DFT results

single Nb adatom on a free monolayer of MoS2, with one top S in 16 missing, unreacted with the surface; HSE06+D3(BJ)//r²SCAN+rVV10 (remark: the same calculation in r2SCAN+rVV10 missed its lab check); E_b = E_slab + E_atom − E_slab+atom: 6.06 eV
single Pd adatom on β-Si3N4(10-10) with 4.5 NH2 and 4.5 NH per nm², unreacted with the surface; rev-vdW-DF2 (remark: the same calculation in r2SCAN+rVV10 missed its lab check; may include a change of the surface itself); E_b = E_slab + E_atom − E_slab+atom: 1.67 eV
isolated Sn adatom on the bare TiC(100) surface, unreacted with the surface; PBEsol (remark: the same calculation in r2SCAN+rVV10 missed its lab check; the program warned about an electronic state); E_b = E_slab + E_atom − E_slab+atom: 3.05 eV
a single In adatom on W(110), with half a layer of O in threefold hollows (2×1), unreacted with the surface; RPBE (remark: the same calculation in r2SCAN+rVV10 missed its lab check); E_b = E_slab + E_atom − E_slab+atom: 2.07 eV
a single Sb adatom on 4H-SiC(0001), with one H on each top Si atom, unreacted with the surface; HSE06+D3(BJ)//r²SCAN+rVV10 (remark: the same calculation in r2SCAN+rVV10 missed its lab check; rests on an intact structure that is metastable against reacting with the surface); E_b = E_slab + E_atom − E_slab+atom: 0.27 eV
single Sb atom adsorbed on monolayer 1T-HfS2, unreacted with the surface; HSE06+D3(BJ)//r²SCAN+rVV10 (remark: the same calculation in r2SCAN+rVV10 missed its lab check); E_b = E_slab + E_atom − E_slab+atom: 0.74 eV
individual Nb atom on the (111) surface of Al, unreacted with the surface; PBEsol (remark: the same calculation in r2SCAN+rVV10 missed its lab check; the program warned about an electronic state); E_b = E_slab + E_atom − E_slab+atom: 4.52 eV
isolated Ru atom on bare Ge(100) with tilted surface dimers in p(2×2) order, reactive adsorption included; rev-vdW-DF2 (remark: the same calculation in r2SCAN+rVV10 missed its lab check; an atom lies within the surface; it reacts with the surface, and a lower structure may well be missing); E_b = E_slab + E_atom − E_slab+atom: 6.84 eV
single Zn atom adsorbed on monolayer 1T-PtSe2, unreacted with the surface; HSE06+D3(BJ)//r²SCAN+rVV10 (remark: the same calculation in r2SCAN+rVV10 missed its lab check); E_b = E_slab + E_atom − E_slab+atom: 0.33 eV
lone ruthenium adatom on the α-cristobalite SiO2(101) surface with 4.9 Cl atoms per square nanometre, unreacted with the surface; HSE06+D3(BJ)//r²SCAN+rVV10 (remark: the same calculation in r2SCAN+rVV10 missed its lab check; may include a change of the surface itself; rests on an intact structure that is metastable against reacting with the surface); E_b = E_slab + E_atom − E_slab+atom: 0.78 eV
isolated Zn adatom on the bare GaAs(110) surface, unreacted with the surface; rev-vdW-DF2 (remark: the same calculation in r2SCAN+rVV10 missed its lab check); E_b = E_slab + E_atom − E_slab+atom: 0.67 eV
a single Ti adatom on bare CoSi2(111), ending in a Si-Co-Si trilayer, unreacted with the surface; RPBE (remark: the same calculation in r2SCAN+rVV10 missed its lab check); E_b = E_slab + E_atom − E_slab+atom: 6.01 eV